Calculated properties

Compound  Space group  Case  Theory  Remark  Result
YNi12  I4/mmm, no. 139  point defect O_{i}×, supercell size: 26 atoms  HSE06  doubtful  net spin magnetic moment per cell 16.71 Bohr magnetons
Ta2Co6B  Fm-3m, no. 225  point defect N_{B}, site fraction 1/4  HISS  -  net spin magnetic moment per cell 14.09 Bohr magnetons; highest spin magnetic moment among all atomic sites 1.149 Bohr magnetons
Ba3UAgS6  R-3c  Cd substituting for Ag, 1 in 4  TASK  -  net spin magnetic moment per cell 5.003 Bohr magnetons; highest spin magnetic moment among all atomic sites 1.687 Bohr magnetons
ZrCl2I2  P2/c, no. 13  point defect S_{Cl}, site fraction 1/12  r2SCAN+rVV10  -  net spin magnetic moment per cell 1 Bohr magnetons; highest spin magnetic moment among all atomic sites 0.419 Bohr magnetons
LiLa2FeO6  R-3  Ti substituting for La, 1 in 8  PBEsol  not the ground state  net spin magnetic moment per cell 11 Bohr magnetons; highest spin magnetic moment among all atomic sites 2.062 Bohr magnetons
In2GaAl3N6  Pm, no. 6  point defect Si_{N} (site 2 of 6), x_Si = 4.17%  PBEsol  -  net spin magnetic moment per cell 1 Bohr magnetons; highest spin magnetic moment among all atomic sites 0.198 Bohr magnetons
CaLaAuSn  F-43m, no. 216  point defect Sb_{Sn}, site fraction 1/8  PBEsol+D3  doubtful  net spin magnetic moment per cell 0.002 Bohr magnetons; highest spin magnetic moment among all atomic sites 0.000 Bohr magnetons
Al2TeSe4  I4/m, no. 87  point defect Cl_{Se}, site fraction 1/16  PBEsol+D3(BJ)  -  net spin magnetic moment per cell 1 Bohr magnetons; highest spin magnetic moment among all atomic sites 0.294 Bohr magnetons
Sr2H3B5O11  C2, no. 5  point defect F_{O} (site 6 of 6), site fraction 1/22  PBEsol  -  net spin magnetic moment per cell 1 Bohr magnetons
ordered AlP0.8Sb0.2  I-4, no. 82  point defect Al_{Sb}×, supercell size: 40 atoms  PBEsol  -  net spin magnetic moment per cell 2 Bohr magnetons; highest spin magnetic moment among all atomic sites 0.348 Bohr magnetons
PrTlMo2O8  P4/nnc, no. 126  point defect W_{Mo}, site fraction 1/4  PBEsol  -  net spin magnetic moment per cell 4 Bohr magnetons; highest spin magnetic moment among all atomic sites 1.856 Bohr magnetons
MgFeCr4O8  Imm2, no. 44  point defect V_{Cr}× (site 2 of 2), supercell size: 28 atoms  PBEsol  doubtful: the smearing may have much effect on the result  net spin magnetic moment per cell 11.71 Bohr magnetons